Compound	Space group	Case	Theory	Remark	Result
ordered PbHf0.5Ti0.5O3	P4mm	-	SCAN	doubtful	mean electron effective mass 1.04 electron masses
lanthanum zirconium titanium oxide (La2ZrTiO7)	Cmc2_1	-	DFT-PBEsol	-	hole mass (harmonic mean over directions) 4.610 m_e
HgGaAl4Se8	F-43m	-	PET-OMat-S (machine-learned potential)	-	bulk modulus 57 GPa
ordered W0.5Mo0.5O3	I4/mmm	-	DFT-PBEsol	-	volume 13.7 Å³ per atom
InBSb2	P-4m2	-	PET-OMat-S (machine-learned potential)	-	elastic constant C44 33.73 GPa; Poisson's ratio (Hill average) 0.322; Vickers hardness (empirical estimate) 3.371 GPa; longitudinal speed of sound in a polycrystal 3.837 km/s; transverse speed of sound in a polycrystal 1.965 km/s; elastic Debye temperature 219.8 K
hafnium vanadium selenide (HfVSe4)	P4/mmm	-	DFT-PBE	-	lattice constant a 4.539 Å; lattice constant c 6.392 Å; density 6.876 g/cm³; mean distance to the nearest neighbour 2.756 Å
PbBr2	Pnma	+2% uniaxial strain along [100]	HSE06@PBE	-	theoretical smallest direct gap 3.378 eV
MnBi2Te4	-	sheet	LDA+U	-	net magnetic moment 0.71 μB per atom
vanadium niobium molybdenum oxide (V2NbMoO8)	Cmmm	-	DFT-PBEsol	-	density of states within about 0.4 eV of the Fermi level 0.530 states/eV per atom; spin polarisation near the Fermi level 51.40 %; largest spin moment on one atom 1.113 μB
strontium scandium zirconium oxide (SrSc2ZrO6)	P4/mmm	-	MACE-MPA-0 (machine-learned potential)	-	volume 13.0 Å³ per atom
GaPN2O	Cm	(001) in-plane biaxial strain of -3%	DFT-PBEsol	-	theoretical smallest direct gap 4.219 eV
NbSnTe4	P3m1	-	DFT-PBEsol	-	density of states within about 0.2 eV of the Fermi level 0.833 states/eV per atom